Q: What does HSE06+D3(BJ) give for HfGe₃S₂Se₆ (space group Pm, monoclinic)?
A: The enthalpy of formation is -0.52 eV per atom.

Q: What does SevenNet-0 (machine-learned potential) give for NiZnSi (space group Pmmm, orthorhombic)?
A: The enthalpy of formation is -0.30 eV per atom.